First-principles data

Pnma SrZrO$_{3}$ (010) on top of Fd$\bar{3}$m Ge (100) by r2SCAN+rVV10 with dielectric-dependent hybrid r2SCAN band edges (remark: this method missed its lab check) → valence-band edge of SrZrO$_{3}$ above that of Ge -3.88 eV, conduction-band edge of SrZrO$_{3}$ above that of Ge 1.81 eV
Pnma LaFeO$_{3}$ (100) on top of F$\bar{4}$3m CdTe (110) by r2SCAN+rVV10 with HSE06 band edges → valence-band edge of LaFeO$_{3}$ above that of CdTe -1.60 eV, conduction-band edge of LaFeO$_{3}$ above that of CdTe 0.77 eV
R$\bar{3}$m RbHoO$_{2}$ (0001) on top of Pmmm KAuO$_{2}$ (011) by r2SCAN+rVV10 with HSE06 band edges (remark: 4f levels left out) → valence-band edge of RbHoO$_{2}$ above that of KAuO$_{2}$ 1.59 eV, conduction-band edge of RbHoO$_{2}$ above that of KAuO$_{2}$ 3.75 eV
I$\bar{4}$2d CuInTe$_{2}$ (001) on top of F$\bar{4}$3m ZnTe (100), coincidence cell 2 by r2SCAN+rVV10 (remark: not checked against measurements) → valence-band edge of CuInTe$_{2}$ above that of ZnTe 0.62 eV, conduction-band edge of CuInTe$_{2}$ above that of ZnTe -0.67 eV
P-4m2 AlInP2(100) [zincblende (110)] on Fm-3m LuN(100) by r2SCAN+rVV10 with HSE06 band edges → valence-band edge of AlInP$_{2}$ above that of LuN 0.22 eV, conduction-band edge of AlInP$_{2}$ above that of LuN 1.35 eV
F$\bar{4}$3m CuI (110) on top of Pa$\bar{3}$ MgTe$_{2}$ (110) by r2SCAN+rVV10 with HSE06 band edges → valence-band edge of CuI above that of MgTe$_{2}$ 0.33 eV, conduction-band edge of CuI above that of MgTe$_{2}$ 1.14 eV
Pm$\bar{3}$m SrZrO$_{3}$ (110) on top of R$\bar{3}$m KSmS$_{2}$ (10$\bar{1}$4) by r2SCAN+rVV10 with HSE06 band edges (remark: 4f levels left out) → valence-band edge of SrZrO$_{3}$ above that of KSmS$_{2}$ -1.66 eV, conduction-band edge of SrZrO$_{3}$ above that of KSmS$_{2}$ 0.09 eV
P6$_{3}$mc MgTe (10$\bar{1}$0) on top of Pmn2$_{1}$ Cu$_{2}$ZnSiS$_{4}$ (010) by r2SCAN+rVV10 with HSE06 band edges → valence-band edge of MgTe above that of Cu$_{2}$ZnSiS$_{4}$ 0.15 eV, conduction-band edge of MgTe above that of Cu$_{2}$ZnSiS$_{4}$ 0.56 eV
R$\bar{3}$m B$_{6}$As (01$\bar{1}$2) on top of Pm$\bar{3}$m PbTiO$_{3}$ (110) by r2SCAN+rVV10 with HSE06 band edges → valence-band edge of B$_{6}$As above that of PbTiO$_{3}$ 1.25 eV, conduction-band edge of B$_{6}$As above that of PbTiO$_{3}$ 1.93 eV
I4$_{1}$/amd ZrSiO$_{4}$ (110) on top of Pm$\bar{3}$m Ca$_{3}$PN (100) by r2SCAN+rVV10 with HSE06 band edges → valence-band edge of ZrSiO$_{4}$ above that of Ca$_{3}$PN -5.42 eV, conduction-band edge of ZrSiO$_{4}$ above that of Ca$_{3}$PN -0.55 eV
I$\bar{4}$2d SiO$_{2}$ (100) on top of Pm$\bar{3}$m ScF$_{3}$ (110) by r2SCAN+rVV10 with HSE06 band edges → valence-band edge of SiO$_{2}$ above that of ScF$_{3}$ 1.60 eV, conduction-band edge of SiO$_{2}$ above that of ScF$_{3}$ 0.63 eV
Fd$\bar{3}$m ZnAl$_{2}$O$_{4}$ (100) on top of I4$_{1}$/amd Mg$_{2}$NF (001) by r2SCAN+rVV10 with HSE06 band edges → valence-band edge of ZnAl$_{2}$O$_{4}$ above that of Mg$_{2}$NF -2.29 eV, conduction-band edge of ZnAl$_{2}$O$_{4}$ above that of Mg$_{2}$NF 0.07 eV
P$\bar{4}$m2 AlInP$_{2}$ (112) [zincblende (110)] on top of P$\bar{4}$m2 Si$_{3}$Ge (112) [diamond structure (110)] by DFT-HSE06 (remark: not checked against measurements) → valence-band edge of AlInP$_{2}$ above that of Si$_{3}$Ge -0.73 eV, conduction-band edge of AlInP$_{2}$ above that of Si$_{3}$Ge 0.61 eV
I4/mmm Ca$_{4}$Sb$_{2}$O (001) on top of I$\bar{4}$2d MgGeP$_{2}$ (110) by r2SCAN+rVV10 with HSE06 band edges → valence-band edge of Ca$_{4}$Sb$_{2}$O above that of MgGeP$_{2}$ 0.80 eV, conduction-band edge of Ca$_{4}$Sb$_{2}$O above that of MgGeP$_{2}$ 0.07 eV
I-42d AgInS2(110) on P-4m2 AlGaAs2(112) [zincblende (110)], fit 2 by r2SCAN+rVV10 (remark: not checked against measurements) → valence-band edge of AgInS$_{2}$ above that of AlGaAs$_{2}$ -0.47 eV, conduction-band edge of AgInS$_{2}$ above that of AlGaAs$_{2}$ -1.05 eV
P$\bar{4}$m2 HgCdTe$_{2}$ (100) [zincblende (110)] on top of Pm$\bar{3}$m SrTiO$_{3}$ (110) by r2SCAN+rVV10 with HSE06 band edges → valence-band edge of HgCdTe$_{2}$ above that of SrTiO$_{3}$ 2.41 eV, conduction-band edge of HgCdTe$_{2}$ above that of SrTiO$_{3}$ -0.50 eV
Fm$\bar{3}$m Ar (100) on top of Pm$\bar{3}$m CsPbCl$_{3}$ (100) by r2SCAN+rVV10 with HSE06 band edges → valence-band edge of Ar above that of CsPbCl$_{3}$ -5.96 eV
I41/amd Mg2NF(001) on P-4m2 InGaAs2(001) [zincblende (100)] by r2SCAN+rVV10 with HSE06 band edges → valence-band edge of Mg$_{2}$NF above that of InGaAs$_{2}$ -1.73 eV, conduction-band edge of Mg$_{2}$NF above that of InGaAs$_{2}$ 1.38 eV
Fm$\bar{3}$m ZrO$_{2}$ (111) on top of Immm Na$_{2}$PtO$_{2}$ (001) by r2SCAN+rVV10 with HSE06 band edges → valence-band edge of ZrO$_{2}$ above that of Na$_{2}$PtO$_{2}$ -1.84 eV, conduction-band edge of ZrO$_{2}$ above that of Na$_{2}$PtO$_{2}$ -0.04 eV
P4/nmm LaOCl (001) on top of P4mm PbTiO$_{3}$ (100) by r2SCAN+rVV10 with HSE06 band edges → valence-band edge of LaOCl above that of PbTiO$_{3}$ -2.59 eV, conduction-band edge of LaOCl above that of PbTiO$_{3}$ 0.16 eV
Fm$\bar{3}$m BaF$_{2}$ (111) on top of Fm$\bar{3}$m Mg$_{2}$Si (111) by r2SCAN+rVV10 with HSE06 band edges → valence-band edge of BaF$_{2}$ above that of Mg$_{2}$Si -7.10 eV, conduction-band edge of BaF$_{2}$ above that of Mg$_{2}$Si 1.20 eV
I$\bar{4}$2d AgAlSe$_{2}$ (103) on top of I$\bar{4}$2d AgGaSe$_{2}$ (103), coincidence cell 4 by r2SCAN+rVV10 (remark: not checked against measurements) → valence-band edge of AgAlSe$_{2}$ above that of AgGaSe$_{2}$ -0.25 eV, conduction-band edge of AgAlSe$_{2}$ above that of AgGaSe$_{2}$ 0.71 eV
Pmc21 AlInN2(010) [wurtzite (10-10)] on Pna21 CdP2(100) by r2SCAN+rVV10 with HSE06 band edges → valence-band edge of AlInN$_{2}$ above that of CdP$_{2}$ -1.05 eV, conduction-band edge of AlInN$_{2}$ above that of CdP$_{2}$ -0.65 eV
Pa$\bar{3}$ SrN$_{2}$O$_{6}$ (100) on top of Pnma Ca$_{2}$GeO$_{4}$ (010) by r2SCAN+rVV10 with HSE06 band edges → valence-band edge of SrN$_{2}$O$_{6}$ above that of Ca$_{2}$GeO$_{4}$ -1.62 eV, conduction-band edge of SrN$_{2}$O$_{6}$ above that of Ca$_{2}$GeO$_{4}$ -1.29 eV
R3m InGaZnO$_{4}$ (11$\bar{2}$0) on top of Cmc2$_{1}$ Si$_{2}$N$_{2}$O (110) by r2SCAN+rVV10 with HSE06 band edges → valence-band edge of InGaZnO$_{4}$ above that of Si$_{2}$N$_{2}$O -0.70 eV, conduction-band edge of InGaZnO$_{4}$ above that of Si$_{2}$N$_{2}$O -4.36 eV
I4/mmm Bi$_{2}$O$_{2}$Se (103) on top of Ibam SiS$_{2}$ (110) by r2SCAN+rVV10 with HSE06 band edges → valence-band edge of Bi$_{2}$O$_{2}$Se above that of SiS$_{2}$ 1.52 eV
Pnma LaGaO$_{3}$ (001) on top of P$\bar{4}$m2 Si$_{3}$Ge (112) [diamond structure (110)] by r2SCAN+rVV10 with HSE06 band edges → valence-band edge of LaGaO$_{3}$ above that of Si$_{3}$Ge -4.41 eV, conduction-band edge of LaGaO$_{3}$ above that of Si$_{3}$Ge 0.27 eV
I$\bar{4}$2d CuGaS$_{2}$ (110) on top of F$\bar{4}$3m BeSe (110) by DFT-HSE06 → valence-band edge of CuGaS$_{2}$ above that of BeSe 0.37 eV
P$\bar{3}$m1 Pr$_{2}$O$_{3}$ (0001) on top of P$\bar{4}$m2 HgCdTe$_{2}$ (001) [zincblende (100)] by r2SCAN+rVV10 with HSE06 band edges (remark: 4f levels left out) → valence-band edge of Pr$_{2}$O$_{3}$ above that of HgCdTe$_{2}$ -1.98 eV, conduction-band edge of Pr$_{2}$O$_{3}$ above that of HgCdTe$_{2}$ 2.78 eV
Ia$\bar{3}$ Y$_{2}$O$_{3}$ (110) on top of Pca2$_{1}$ ZrO$_{2}$ (110) by r2SCAN+rVV10 with HSE06 band edges → valence-band edge of Y$_{2}$O$_{3}$ above that of ZrO$_{2}$ -0.29 eV, conduction-band edge of Y$_{2}$O$_{3}$ above that of ZrO$_{2}$ -0.12 eV
F-43m CdS(110) on P-4m2 InGaAs2(100) [zincblende (110)] by r2SCAN+rVV10 with dielectric-dependent hybrid r2SCAN band edges (remark: not checked against measurements) → valence-band edge of CdS above that of InGaAs$_{2}$ -1.66 eV, conduction-band edge of CdS above that of InGaAs$_{2}$ 0.35 eV
F$\bar{4}$3m BP (110) on top of Cmc2$_{1}$ Bi$_{2}$SiO$_{5}$ (110) by r2SCAN+rVV10 with HSE06 band edges → valence-band edge of BP above that of Bi$_{2}$SiO$_{5}$ 1.32 eV